First-principles data

orthorhombic PbZrO$_{3}$ [Pbam], $\mathrm{As_{i}}$ center; G₀W₀@r2SCAN + r2SCAN relaxation energies (remark: a lower state may be missing; the host's gap is unsure; not converged with the cell's size; not checked against measurements); (3+/2+) CTL above the VBM 2.24 eV; (-/3-) CTL above the VBM 3.01 eV
the gas-phase ligand exchange WCl5 + GeH4 → WHCl4 + GeH3Cl; transition-state theory with Eckart tunneling on PW6B95-D3(BJ)//ωB97X-D3(BJ) (remark: not checked against measurements; strong spin-orbit coupling is left out); log10 k at 100 °C (high-pressure limit, k in cm³ molecule⁻¹ s⁻¹) -22.8; log10 k at 200 °C (high-pressure limit, k in cm³ molecule⁻¹ s⁻¹) -20.8; log10 k at 300 °C (high-pressure limit, k in cm³ molecule⁻¹ s⁻¹) -19.4; log10 k at 400 °C (high-pressure limit, k in cm³ molecule⁻¹ s⁻¹) -18.4
the aqueous oxidation of the Si-Si bond of SiH(OH)-Si on an edge of a ten-atom cage cut from silicon and capped with H, as on a (100) face (a cluster model of silicon) by H2O2 with NH3, 3 further explicit waters, etchant at 1 mol/L, its parts already together, multistep oxidation; LC-ωPBE-D3(BJ)/SMD//B3LYP-D4 (remark: this method missed its lab check); ΔG(separated reactants → reactant complex) at 25 °C 14.0 kJ/mol; ΔG of TS1 for Si-O bond formation at 25 °C with respect to the separate reactants 51.2 kJ/mol; G(adduct intermediate) − G(separated reactants) at 25 °C 43.9 kJ/mol; relative Gibbs energy of TS2 at 25 °C (forming Si-O, breaking Si-Si and O-O, transferring H, separated reactants = 0) 60.6 kJ/mol; G$_{rel}$ of the product complex (25 °C, reference: infinitely separated reactants) -474.1 kJ/mol
chlorinated rutile TiO2(110), with 2.6 terminal Cl and 2.6 bridging Cl per nm², recoil ejection of TiCl from the surface, kick along the outward normal to the group TiCl as a whole, which has 5 Ti-O bonds to the surface and whose Ti lies 2.21 Å below the highest atom, 1.15 nm² cell at 0 K, one trajectory after a recoil of 23.34 eV; r2SCAN molecular dynamics; ΔE$_{pot}$(t = 71.56 fs) 17.15 eV; ΔE$_{pot}$(t = 88.51 fs) 17.04 eV; ΔE$_{pot}$(t = 110.74 fs) 17.26 eV; ΔE$_{pot}$(t = 132.77 fs) 17.01 eV; ΔE$_{pot}$(t = 159.53 fs) 17.92 eV
Si0.5Ge0.5(100)-(2×1), with one Cl on each dimer atom, etch step (*Si)SiCl3 → *SiCl + SiCl2(g) (SiCl2 leaving; once the site has reacted with 2 Cl2), at the Si that starts bonded to Cl at 2.05, Cl at 2.05, Cl at 2.06 and Si at 2.46 Å, whose 2.06 Å bond breaks, whose 2.46 Å bond breaks, 1.22 nm² cell; r2SCAN+rVV10 (remark: includes the strain of a crowded layer; may include the relief of strain in an etched pit; one random arrangement of the alloy); Si–Cl distance of the newly created bond at the product geometry 2.10 Å
amorphous gallium zinc oxide with an atomic Ga:Zn ratio of 2:1, O atom (of a hydroxyl; neighbours Ga at 1.88 Å (which has 5 O), Zn at 1.90 Å (4 O); H at 0.989 Å; 0.99 Å from the defect) at interstitial H (charge +1; as a hydroxyl; nearest metals Ga at 2.4 Å, Zn at 2.5 Å, Zn at 2.6 Å, Ga at 2.7 Å and Ga at 3.0 Å), spectral broadening 1 eV, measured ZnO peak used as the energy calibration standard; r2SCAN with half a core hole (remark: not checked against measurements; a learned potential made the glass; includes a lasting rearrangement of the glass); σ$_{peak}$ (O K-edge absorption, 1st of 4 peaks) 0.64 Mb; O K-edge XANES peak height (absolute cross section, 2nd of 4 peaks) 0.70 Mb; photoabsorption cross-section σ at the 3rd of 4 O K-edge peaks 1.16 Mb; photoabsorption cross-section σ at O K-edge peak 4 of 4 1.21 Mb
hydroxylated (101) face of α-cristobalite SiO$_{2}$ with 4.9 OH nm⁻² present as single silanols, gain peak (mostly the bend of OH bonded to Si and Zn) in the infrared difference spectrum (after less before, reacting groups only, field normal to the surface, 20 cm-1 line width) of the step Zn-O-H* + Hf(NMe2)4 → Zn-O-Hf(NMe2)3* + HNMe2 (earlier: ZnMe2 binds at O-H and loses Me as CH4, then H2O replaces the grafted group's Me with OH, releasing CH4), simulation cell of 1.6 nm²; r2SCAN+rVV10 (remark: such values missed their lab check in r2SCAN+rVV10; the product may have lower forms); harmonic normal-mode frequency 1053 cm-1
Zn3 on S-deficient monolayer MoS$_{2}$ (freestanding, one S vacancy per 16 top S sites), prior to any reaction with the substrate; r2SCAN+rVV10 (remark: this method missed its lab check; only one of the forms has an atom in the vacancy; the flat form isn't level); flat-lying to heaped or upright conversion energy -1.25 eV
HfSiO4 [I41/amd], Ni on Hf's site, charge 0, spin 1, about C1 symmetry, nucleus: Ni with 6 O at 2.02 to 2.21 Å, part of the defect and with the most spin; HSE (remark: transition-metal guests' couplings missed their lab check; much of the isotropic part may be the PAW potential's error; the orbital term is left out, and may be large); smallest-magnitude principal value of the ⁶¹Ni hyperfine tensor 67.7 MHz; ⁶¹Ni A-tensor principal value (middle by magnitude) 72.2 MHz; ⁶¹Ni A-tensor principal value of greatest magnitude 79.1 MHz; core-polarization contribution to the ⁶¹Ni isotropic hyperfine coupling constant 89.2 MHz
Ir_Al in CoAl(110) (Al/Co-terminated, site depth 4.1 Å); rev-vdW-DF2 (remark: this method missed its lab check on pure metals); substitution energy of Ir for Al relative to bulk Ir and bulk Al 2.29 eV
bare Ir(111), band of the W-Cl stretch of Cl bonded to W (one mode per cell) at the reacting site after the step WCl5 → WCl4* + Cl*, 1.0 nm² cell; r2SCAN+rVV10 (remark: not checked against measurements; this method's intensities are noisy here, and weak ones by twofold or more; the product may have lower forms); out-of-plane IR intensity per cell 23 km/mol
ferroelectric LiTaO$_{3}$ [R3c], $\mathrm{Re_{Li}}$ center; DD-RSH-CAM (remark: this charge state isn't settled); shortest Re–O separation, defect charge +6 1.76 Å; Re displacement from the ideal lattice site, charge state +6 0.22 Å; shortest Re–O separation, defect charge +5 1.75 Å; Re displacement from the ideal lattice site, charge state +5 0.22 Å; shortest Re–O separation, defect charge +4 1.85 Å; Re displacement from the ideal lattice site, charge state +4 0.23 Å
monoclinic HfO$_{2}$ [P2$_{1}$/c], $\mathrm{La_{Hf}}$–$\mathrm{C_{O}}$ pair, charge -2, spin 1/2, on the O site with 4 Hf at a mean 2.20 Å, about C1 symmetry, nucleus: C with 3 Hf at 2.15 to 2.20 Å and 1 La at 2.37 Å, part of the defect and with the most spin; HSE; ¹³C Fermi contact term a 35.7 MHz; axial component b of the carbon-13 hyperfine tensor (A∥ = a + 2b) 59.5 MHz; atomic spin population (Voronoi partitioning) 0.711 electrons; local s-channel spin population (PAW-sphere projection) 0.017 electrons; atomic p spin population ρ$_{p}$ (PAW sphere) 0.344 electrons
O atom in an interstitial position near the boundary between monoclinic ZrO$_{2}$(001) and amorphous SiO$_{2}$, 3.6 Å into the monoclinic ZrO2 from interface 1, bonded to 1 O + 3 Zr at charge +2, bonded to 3 Zr at charge -2; HSE (remark: one site in one model; the defect moves or rebonds away from this site; its depth differs with its charge; this method missed its lab check; includes rebonding); ΔQ (+2/0) 12.3 amu^½ Å
tetragonal GeO$_{2}$, $\mathrm{Pt_{Ge}}$ center, charge +1, spin 1/2, about D2h symmetry, nucleus: Ge with 6 O at 1.85 to 1.92 Å, 2.94 Å from the atom with the most spin, mean of 2 alike; PBEsol on HSE06 geometries; atomic spin population (Voronoi partitioning) -0.001 electrons
diamond-cubic Ge [Fd-3m], $\mathrm{Li_{i}}$–$\mathrm{Si_{Ge}}$ pair, at the measured lattice, charge +1, C2v symmetry, local vibrational mode: the 6th highest of 6, shared by the defect's Si and Li; r²SCAN; Δω$_{harm}$ (⁷Li → ⁶Li at the defect) 3.9 cm-1; Δω$_{harm}$ (²⁸Si→³⁰Si at defect Si) -7.3 cm-1